PBE run on cubic Ir3La (Pm-3m), (221)-oriented surface finished: WF = 3.4 eV
r2SCAN+rVV10 run on epsilon-zirconium dihydride (I4/mmm), (112)-oriented surface finished: WF = 3.1 eV
r2SCAN+rVV10 run on beta-ZrSi (Cmcm), (001) surface finished: WF = 3.6 eV
r²SCAN run on V10Au2Al6C5 (R-3m), (0001) surface finished: WF = 4.8 eV
r²SCAN run on orthorhombic Pd2YBa (Pmmn), (001)-oriented surface finished: WF = 1.9 eV
r²SCAN run on orthorhombic ScYGe2 (Pmmn), (001)-oriented surface finished: WF = 2.5 eV
r2SCAN+rVV10 run on tetragonal IrBaGe3 (I4mm), (100)-oriented surface finished: WF = 3.7 eV
r²SCAN run on Mo2CBi2 (P63/mmc), (0001) surface finished: WF = 4.0 eV
PBE run on tetragonal Cu2TlS2 (I4/mmm), (103)-oriented surface finished: WF = 4.8 eV
PBE run on rock-salt lanthanum antimonide, (100)-oriented surface finished: WF = 3.8 eV
r2SCAN+rVV10 run on tetragonal LuLaAs (I4/mmm), (001)-oriented surface finished: WF = 2.9 eV
PBE run on orthorhombic Pb5TlRh2Cs (Cmmm), (001)-oriented surface finished: WF = 1.3 eV
PBE run on orthorhombic ordered Ba0.5Ca0.5Si (Pmmn), (001)-oriented surface finished: WF = 1.9 eV
PBE run on CsPtGa (P4/nmm), (001) surface finished: WF = 1.6 eV
r2SCAN+rVV10 run on ThGa2 (I41/amd), (110) surface finished: WF = 3.8 eV
r2SCAN+rVV10 run on tetragonal Ni2SrGe2 (I4/mmm), (103)-oriented surface, no spin finished: WF = 3.6 eV
PBE run on CsCl-type ruthenium monosilicide (Pm-3m), (210)-oriented surface finished: WF = 4.7 eV
r²SCAN run on tetragonal V2Hf (I4_1/amd), (301)-oriented surface finished: WF = 3.7 eV
r2SCAN+rVV10 run on tetragonal GaPtThGe2 (I4mm), (100)-oriented surface finished: WF = 4.1 eV
r2SCAN+rVV10 run on tetragonal Ru2MoZr (I4/mmm), (101)-oriented surface finished: WF = 3.4 eV
PBE run on BaPt (Pm-3m), (210) surface finished: WF = 2.2 eV
r²SCAN run on trigonal Al3Cu2 (P-3m1), (10-10)-oriented surface finished: WF = 4.5 eV
r2SCAN+rVV10 run on NiAs-type ScTe (P63/mmc), (10-12) surface finished: WF = 3.2 eV
r2SCAN+rVV10 run on RaNi2Si2 (Cmcm), (001) surface, no spin finished: WF = 1.8 eV